First-principles data

Formula  Space group  Theory  Result
tetragonal La2Mg  I4/mmm  DFT (r2SCAN)  principal EFG component Vzz at the La site 2.88 ×10²¹ V/m²; lanthanum electric field gradient (EFG) asymmetry parameter 0.00; magnitude of the La quadrupole coupling constant 14.3 MHz; position of the highest-frequency peak in the lanthanum NQR spectrum 3.07 MHz; principal EFG component Vzz at the Mg site -0.24 ×10²¹ V/m²; magnesium electric field gradient (EFG) asymmetry parameter 0.00
rhombohedral Y8AsP4S3  R-3m  DFT (r2SCAN)  bandwidth of hyperbolic dispersion 0.00 eV; mean imaginary part of the interband dielectric function from 800 to 2500 nm 0.87
trigonal CeMgI6  P-31m  r2SCAN+rVV10  V/N 41 Å³ per atom
orthorhombic EuAlH5  P2_12_12_1  DFT (r2SCAN)  magnitude of the Al quadrupole coupling constant 6.92 MHz; position of the highest-frequency peak in the aluminum NQR spectrum 2.00 MHz